Electrons in hexagonal perovskite Ba5Ta4O15 was studied in HSE06+SOC, where its Seebeck coefficient at room temperature and a carrier concentration of 1e+18 cm⁻³ equals -528 μV K⁻¹, its Seebeck coefficient at room temperature and a carrier concentration of 1e+19 cm⁻³ equals -331 μV K⁻¹, its Seebeck coefficient at room temperature and a carrier concentration of 1e+20 cm⁻³ equals -147 μV K⁻¹ and its Seebeck coefficient at room temperature and a carrier concentration of 1e+21 cm⁻³ equals -59 μV K⁻¹.
Within r²SCAN+SOC, electrons in soddyite (U2SiO8·2H2O) (remark: The electrons are so heavy that they may hop rather than move in bands, which the calculation assumes) is found to have a Seebeck coefficient at room temperature and a carrier concentration of 1e+18 cm⁻³ of -798 μV K⁻¹, a Seebeck coefficient at room temperature and a carrier concentration of 1e+19 cm⁻³ of -600 μV K⁻¹, a Seebeck coefficient at room temperature and a carrier concentration of 1e+20 cm⁻³ of -402 μV K⁻¹ and a Seebeck coefficient at room temperature and a carrier concentration of 1e+21 cm⁻³ of -206 μV K⁻¹.
Within HSE06+SOC, electrons in orthorhombic Ba3SnO4 (Pmn2_1) is found to have a Seebeck coefficient at room temperature and a carrier concentration of 1e+18 cm⁻³ of -549 μV K⁻¹, a Seebeck coefficient at room temperature and a carrier concentration of 1e+19 cm⁻³ of -352 μV K⁻¹, a Seebeck coefficient at room temperature and a carrier concentration of 1e+20 cm⁻³ of -175 μV K⁻¹ and a Seebeck coefficient at room temperature and a carrier concentration of 1e+21 cm⁻³ of -59 μV K⁻¹.
Within HSE06+SOC, electrons in tetragonal Na5CuO2S (P4/mmm) is found to have a Seebeck coefficient at room temperature and a carrier concentration of 1e+18 cm⁻³ of -421 μV K⁻¹, a Seebeck coefficient at room temperature and a carrier concentration of 1e+19 cm⁻³ of -229 μV K⁻¹, a Seebeck coefficient at room temperature and a carrier concentration of 1e+20 cm⁻³ of -80 μV K⁻¹ and a Seebeck coefficient at room temperature and a carrier concentration of 1e+21 cm⁻³ of -49 μV K⁻¹.
Electrons in CuAu-type InGaP2 was studied in r²SCAN+SOC, where its Seebeck coefficient at room temperature and a carrier concentration of 1e+18 cm⁻³ equals -227 μV K⁻¹, its Seebeck coefficient at room temperature and a carrier concentration of 1e+19 cm⁻³ equals -106 μV K⁻¹ and its Seebeck coefficient at room temperature and a carrier concentration of 1e+20 cm⁻³ equals -59 μV K⁻¹.
Within HSE06+SOC, electrons in YScW2N6 (C2/c) is found to have a Seebeck coefficient at room temperature and a carrier concentration of 1e+18 cm⁻³ of -583 μV K⁻¹, a Seebeck coefficient at room temperature and a carrier concentration of 1e+19 cm⁻³ of -385 μV K⁻¹, a Seebeck coefficient at room temperature and a carrier concentration of 1e+20 cm⁻³ of -194 μV K⁻¹ and a Seebeck coefficient at room temperature and a carrier concentration of 1e+21 cm⁻³ of -57 μV K⁻¹.
Electrons in rhombohedral La2CoAlO6 (R-3) was studied in HSE06+SOC, where its Seebeck coefficient at room temperature and a carrier concentration of 1e+18 cm⁻³ equals -611 μV K⁻¹, its Seebeck coefficient at room temperature and a carrier concentration of 1e+19 cm⁻³ equals -414 μV K⁻¹, its Seebeck coefficient at room temperature and a carrier concentration of 1e+20 cm⁻³ equals -222 μV K⁻¹ and its Seebeck coefficient at room temperature and a carrier concentration of 1e+21 cm⁻³ equals -74 μV K⁻¹.
Holes in monoclinic bismuth disulfide (C2/m) was studied in r²SCAN+SOC (remark: The undoped crystal's own electrons and holes change the coefficient by 10 μV/K or more up to 10¹⁸ per cm³ at 900 K, and the second set's often at heavier doping and lower temperature too. Those values hang on the gap, and on giving electrons and holes the same relaxation time. r2SCAN usually makes a gap too narrow. HSE06 gives these bands a gap of 1.23 eV), where its Seebeck coefficient at room temperature and a carrier concentration of 1e+18 cm⁻³ equals 524 μV K⁻¹, its Seebeck coefficient at room temperature and a carrier concentration of 1e+19 cm⁻³ equals 331 μV K⁻¹, its Seebeck coefficient at room temperature and a carrier concentration of 1e+20 cm⁻³ equals 171 μV K⁻¹ and its Seebeck coefficient at room temperature and a carrier concentration of 1e+21 cm⁻³ equals 53 μV K⁻¹.
Within r²SCAN+SOC, electrons in Ag2TiF6 (P-31m) (remark: The electrons are so heavy that they may hop rather than move in bands, which the calculation assumes) is found to have a Seebeck coefficient at room temperature and a carrier concentration of 1e+18 cm⁻³ of -835 μV K⁻¹, a Seebeck coefficient at room temperature and a carrier concentration of 1e+19 cm⁻³ of -637 μV K⁻¹, a Seebeck coefficient at room temperature and a carrier concentration of 1e+20 cm⁻³ of -438 μV K⁻¹ and a Seebeck coefficient at room temperature and a carrier concentration of 1e+21 cm⁻³ of -241 μV K⁻¹.
Holes in rhombohedral BaZn3V2O8(OH)2 (R-3m) was studied in HSE06+SOC, where its Seebeck coefficient at room temperature and a carrier concentration of 1e+18 cm⁻³ equals 684 μV K⁻¹, its Seebeck coefficient at room temperature and a carrier concentration of 1e+19 cm⁻³ equals 486 μV K⁻¹, its Seebeck coefficient at room temperature and a carrier concentration of 1e+20 cm⁻³ equals 291 μV K⁻¹ and its Seebeck coefficient at room temperature and a carrier concentration of 1e+21 cm⁻³ equals 117 μV K⁻¹.
Electrons in monoclinic Ca6Se5S (C2/m) was studied in r²SCAN+SOC, where its Seebeck coefficient at room temperature and a carrier concentration of 1e+18 cm⁻³ equals -497 μV K⁻¹, its Seebeck coefficient at room temperature and a carrier concentration of 1e+19 cm⁻³ equals -301 μV K⁻¹, its Seebeck coefficient at room temperature and a carrier concentration of 1e+20 cm⁻³ equals -126 μV K⁻¹ and its Seebeck coefficient at room temperature and a carrier concentration of 1e+21 cm⁻³ equals -29 μV K⁻¹.
Within HSE06+SOC, holes in Li2TeO3 (C2/c) is found to have a Seebeck coefficient at room temperature and a carrier concentration of 1e+18 cm⁻³ of 721 μV K⁻¹, a Seebeck coefficient at room temperature and a carrier concentration of 1e+19 cm⁻³ of 522 μV K⁻¹, a Seebeck coefficient at room temperature and a carrier concentration of 1e+20 cm⁻³ of 324 μV K⁻¹ and a Seebeck coefficient at room temperature and a carrier concentration of 1e+21 cm⁻³ of 131 μV K⁻¹.
Within HSE06+SOC, electrons in barite-type barium tetrafluoroberyllate is found to have a Seebeck coefficient at room temperature and a carrier concentration of 1e+18 cm⁻³ of -410 μV K⁻¹, a Seebeck coefficient at room temperature and a carrier concentration of 1e+19 cm⁻³ of -219 μV K⁻¹ and a Seebeck coefficient at room temperature and a carrier concentration of 1e+20 cm⁻³ of -72 μV K⁻¹.
Electrons in rhombohedral Ba2Zr7O16 (R-3) was studied in HSE06+SOC, where its Seebeck coefficient at room temperature and a carrier concentration of 1e+18 cm⁻³ equals -667 μV K⁻¹, its Seebeck coefficient at room temperature and a carrier concentration of 1e+19 cm⁻³ equals -468 μV K⁻¹, its Seebeck coefficient at room temperature and a carrier concentration of 1e+20 cm⁻³ equals -270 μV K⁻¹ and its Seebeck coefficient at room temperature and a carrier concentration of 1e+21 cm⁻³ equals -76 μV K⁻¹.
Within r²SCAN+SOC, electrons in NASICON-type magnesium titanium phosphate (remark: The electrons are so heavy that they may hop rather than move in bands, which the calculation assumes) is found to have a Seebeck coefficient at room temperature and a carrier concentration of 1e+18 cm⁻³ of -763 μV K⁻¹, a Seebeck coefficient at room temperature and a carrier concentration of 1e+19 cm⁻³ of -565 μV K⁻¹, a Seebeck coefficient at room temperature and a carrier concentration of 1e+20 cm⁻³ of -366 μV K⁻¹ and a Seebeck coefficient at room temperature and a carrier concentration of 1e+21 cm⁻³ of -167 μV K⁻¹.
Within r²SCAN+SOC, electrons in CaRu2P2 (I4/mmm) (remark: The undoped crystal's own electrons and holes change the coefficient by 10 μV/K or more up to 10²¹ per cm³ at 300 K, up to 10²¹ at 600 K and up to 10²¹ at 900 K, and the second set's often at heavier doping and lower temperature too. Those values hang on the overlap, and on giving electrons and holes the same relaxation time. r2SCAN can close a real gap. HSE06 gives these bands no gap) is found to have a Seebeck coefficient at room temperature and a carrier concentration of 1e+18 cm⁻³ of -1 μV K⁻¹, a Seebeck coefficient at room temperature and a carrier concentration of 1e+19 cm⁻³ of -1 μV K⁻¹, a Seebeck coefficient at room temperature and a carrier concentration of 1e+20 cm⁻³ of -1 μV K⁻¹ and a Seebeck coefficient at room temperature and a carrier concentration of 1e+21 cm⁻³ of -1 μV K⁻¹.